Computed values

With DFT-HSE06, we obtain for the (010) surface plane of orthorhombic CrGa2Sb2 (Ibam) (slab thickness = 11.7 Å) a magnetic moment of 0.58 μB per atom.

With DFT-PBEsol, we obtain for a neutral Ga antisite on the Sb site in tetragonal gallium antimonide (P42/mnm) (simulation box of 32 atoms) a theoretical energy separation between the highest filled and lowest empty states of 0.000 eV.